## Nb (Im-3m), Bi on Nb's site at the 1/2⟨111⟩ edge dislocation, Burgers vector 1/2⟨111⟩, line along ⟨112⟩, glide plane (110), one defect per 8.0 Å of line
DFT-PBEsol results
remark: the same calculation in r2SCAN missed its lab check in other metals
dislocation binding energy E_b (E_b > 0 means attraction): 0.34 eV

## Au (Fm-3m), Sc on Au's site at the 1/2⟨110⟩ edge dislocation, Burgers vector 1/2⟨110⟩, line along ⟨112⟩, glide plane (111), one defect per 10.0 Å of line
RPBE on PBEsol geometries results
remark: the same calculation in r2SCAN missed its lab check in other metals
dislocation binding energy E_b (E_b > 0 means attraction): 0.08 eV

## SiC (F-43m), Mg on Si's site at the Si core of the 30° Shockley partial, Burgers vector 1/6⟨112⟩, line along ⟨110⟩, glide plane (111), core structure: glide set, with its core atoms paired along the line, one defect per 12.3 Å of line
HSE06 on r2SCAN geometries results
remark: the same calculation in r2SCAN missed its lab check in Si
binding energy to the dislocation (positive = attractive) at a Fermi level 0.77 eV above the VBM: 2.94 eV
binding energy to the dislocation (positive = attractive) at a Fermi level 2.23 eV above the VBM: 0.96 eV

## GaAs (F-43m, cubic), Be substituting for Ga at the Ga-core 60° perfect dislocation, Burgers vector 1/2⟨110⟩, line along ⟨110⟩, glide plane (111), core structure: glide set, with a 5/7 ring and a single period, one defect per 16.0 Å of line
HSE06 on r2SCAN geometries results
remark: the same calculation in r2SCAN missed its lab check in Si; includes the potential of a charged line, which depends on the cell
dislocation binding energy of the defect with charge -1, positive if attractive: 0.30 eV

## Ta (Im-3m, cubic), Ta-site Mo impurity at the mixed dislocation (b = 1/2⟨111⟩, character angle 71°), b = 1/2⟨111⟩, line direction ⟨111⟩, slip plane (110), defect spacing of 8.5 Å along the line
RPBE on PBEsol geometries results
remark: the same calculation in r2SCAN missed its lab check
dislocation binding energy E_b (E_b > 0 means attraction): 0.14 eV

## Si (Fd-3m, cubic), Mg replacing Si at a full screw dislocation, Burgers vector 1/2⟨110⟩, line along ⟨110⟩, core structure: glide set, reconstructed with a double period, one defect per 15.4 Å of line
dielectric-dependent r2SCAN hybrid on r2SCAN geometries results
remark: the same calculation in r2SCAN missed its lab check
E_b to the dislocation (E_b > 0 attractive), E_F at midgap, q_core = 0, q_bulk = -1: 1.30 eV

## GaP (F-43m, cubic), silicon on the phosphorus sublattice at the Ga-core 30° Shockley partial dislocation, Burgers vector 1/6⟨112⟩, line along ⟨110⟩, glide plane (111), core structure: glide set, with its core atoms paired along the line, one defect per 15.4 Å of line
DFT-r2SCAN results
remark: this method missed its lab check in Si
dislocation binding energy of the defect with charge 0, positive if attractive: 0.60 eV

## InP (F-43m, cubic), In-site As in the core of the 30° In-core Shockley partial, Burgers vector 1/6⟨112⟩, line along ⟨110⟩, glide plane (111), core structure: glide set, with its core atoms paired along the line, one defect per 16.7 Å of line
HSE06 on r2SCAN geometries results
remark: the same calculation in r2SCAN missed its lab check in Si; includes the potential of a charged line, which depends on the cell
E_b to the dislocation, attraction positive, E_F − E_VBM = 65% of E_g, q = +2 at the core and +1 in the bulk: 1.77 eV
dislocation binding energy of the defect with charge +2, positive if attractive: 2.02 eV
dislocation binding energy of the defect with charge +1, positive if attractive: 1.52 eV

## Mo (Im-3m), interstitial S at the ⟨100⟩ edge dislocation, Burgers vector ⟨100⟩, line along ⟨011⟩, glide plane (011), one defect per 8.9 Å of line
r2SCAN on PBEsol geometries results
remark: this method missed its lab check in other metals
dislocation binding energy E_b (E_b > 0 means attraction): 6.23 eV

## Pt (Fm-3m, cubic), Cl_i at the 1/2⟨110⟩ 60° dislocation, b = 1/2⟨110⟩, line direction ⟨110⟩, slip plane (111), defect spacing of 8.3 Å along the line
DFT-PBEsol results
remark: the same calculation in r2SCAN missed its lab check in other metals
dislocation binding energy E_b (E_b > 0 means attraction): 4.08 eV

## GaN (P63mc), P on N's site at the threading edge (a-type) dislocation, Burgers vector 1/3⟨11-20⟩, line along [0001], glide plane (1-100), core structure: 8 ring, one defect per 10.4 Å of line
HSE06 on r2SCAN geometries results
remark: the same calculation in r2SCAN missed its lab check in Si; the clean core has a lower form, which was corrected for; the core shifts or is rebuilt, so it depends on the defects' spacing
dislocation binding energy of the defect with charge 0, positive if attractive: 3.18 eV

## Al (Fm-3m), interstitial Al at the 1/2⟨110⟩ 60° dislocation, Burgers vector 1/2⟨110⟩, line along ⟨110⟩, glide plane (111), one defect per 8.5 Å of line
DFT-PBEsol results
remark: the same calculation in r2SCAN missed its lab check; may not be converged with the cell's size
dislocation binding energy E_b (E_b > 0 means attraction): 2.30 eV

## Co (P63/mmc), Rh on Co's site at the basal ⟨a⟩ edge dislocation, Burgers vector 1/3⟨11-20⟩, line along ⟨1-100⟩, glide plane (0001), one defect per 8.7 Å of line
r2SCAN on RPBE geometries results
remark: this method missed its lab check in other metals; this method wrongly puts fcc cobalt below hcp
dislocation binding energy E_b (E_b > 0 means attraction): 0.13 eV

## AlN (P63mc, hexagonal), H substituting for N at an a-type threading edge dislocation (TED), Burgers vector 1/3⟨11-20⟩, line along [0001], glide plane (1-100), core structure: 4 ring, one defect per 10.0 Å of line
DFT-r2SCAN results
remark: this method missed its lab check in Si; the clean core has a lower form, which was corrected for; the core shifts or is rebuilt, so it depends on the defects' spacing
binding energy to the dislocation (positive = attractive) at a Fermi level 0.56 eV above the VBM: 3.39 eV
binding energy to the dislocation (positive = attractive) at a Fermi level 3.09 eV above the VBM: 4.75 eV

## C (Fd-3m, cubic), vacant C site at the Frank partial that borders an inserted extra plane, Burgers vector 1/3⟨111⟩, line along ⟨110⟩, fault plane (111), core structure: 5/7 ring, with every atom fourfold, one defect per 10.1 Å of line
DFT-r2SCAN results
remark: this method missed its lab check in Si
E_b to the dislocation (E_b > 0 attractive), E_F at midgap, q_core = 0, q_bulk = -1: 6.22 eV
dislocation binding energy of the defect with charge 0, positive if attractive: 6.60 eV
dislocation binding energy of the defect with charge -1, positive if attractive: 5.43 eV

## ZnS (F-43m), Mg on Zn's site at the perfect screw dislocation, Burgers vector 1/2⟨110⟩, line along ⟨110⟩, core structure: shuffle set, in the middle of a six-membered ring, one defect per 15.2 Å of line
dielectric-dependent r2SCAN hybrid on r2SCAN geometries results
remark: the same calculation in r2SCAN missed its lab check in Si
dislocation binding energy of the defect with charge 0, positive if attractive: 0.31 eV

## Ag (Fm-3m, cubic), substitutional Fe (Ag site) at the 1/2⟨110⟩ dislocation of edge character, b = 1/2⟨110⟩, line direction ⟨112⟩, slip plane (111), defect spacing of 9.9 Å along the line
RPBE on PBEsol geometries results
remark: the same calculation in r2SCAN missed its lab check
dislocation binding energy E_b (E_b > 0 means attraction): 0.05 eV

## W (Im-3m, cubic), substitutional Re (W site) at the 1/2⟨111⟩ dislocation of screw character, b = 1/2⟨111⟩, line direction ⟨111⟩, defect spacing of 8.2 Å along the line
r2SCAN on PBEsol geometries results
remark: this method missed its lab check
dislocation binding energy E_b (E_b > 0 means attraction): 0.22 eV

## Ge (Fd-3m, cubic), Ti interstitial at the Lomer dislocation, Burgers vector 1/2⟨110⟩, line along ⟨110⟩, glide plane (001), core structure: 5/7 ring, one defect per 16.1 Å of line
dielectric-dependent r2SCAN hybrid on r2SCAN geometries results
remark: the same calculation in r2SCAN missed its lab check in Si; may be much too strong, as the cell's other dislocations add to the shear; an electronic state is unsure; the crystal between the cell's cores is strongly sheared
E_b to the dislocation, attraction positive, E_F − E_VBM = 12% of E_g, q = +1 at the core and +2 in the bulk: 0.63 eV

## GaSb (F-43m, cubic), carbon on the antimony sublattice at the Ga-core 90° Shockley partial dislocation, Burgers vector 1/6⟨112⟩, line along ⟨110⟩, glide plane (111), core structure: glide set, with the double-period reconstruction, one defect per 17.3 Å of line
dielectric-dependent r2SCAN hybrid on r2SCAN geometries results
remark: the same calculation in r2SCAN missed its lab check in Si; includes the potential of a charged line, which depends on the cell; an electronic state is unsure
dislocation binding energy of the defect with charge -1, positive if attractive: 0.21 eV

## ZnO (P63mc, hexagonal), V_Zn at an (a+c)-type threading dislocation, 1/3⟨11-23⟩(1-100) slip system, dislocation line along [0001], lowest-energy core configuration found, 1 defect per 10.4 Å of dislocation length
dielectric-dependent r2SCAN hybrid on r2SCAN geometries results
remark: the same calculation in r2SCAN missed its lab check in Si; may not be converged with the cell's size
E_b to the dislocation (E_b > 0 attractive), E_F at midgap, q_core = 0, q_bulk = -2: 2.86 eV

## ZnSe (F-43m, cubic), Se-site N in the core of the 30° Se-core Shockley partial, Burgers vector 1/6⟨112⟩ on the (111) glide plane, line ∥ ⟨110⟩, lowest core energy found, defect spacing 16.0 Å along the line
DFT-r2SCAN results
remark: this method missed its lab check in Si; includes the potential of a charged line, which depends on the cell
dislocation binding energy of the defect with charge -1, positive if attractive: -0.19 eV

## AlSb (F-43m, cubic), Al-site Zn in the core of the 30° Al-core Shockley partial, Burgers vector 1/6⟨112⟩, line along ⟨110⟩, glide plane (111), core structure: glide set, with its core atoms paired along the line, one defect per 17.5 Å of line
dielectric-dependent r2SCAN hybrid on r2SCAN geometries results
remark: the same calculation in r2SCAN missed its lab check in Si; only the best place tried, as it's hardly bound or is repelled; includes the potential of a charged line, which depends on the cell
dislocation binding energy of the defect with charge -1, positive if attractive: -0.04 eV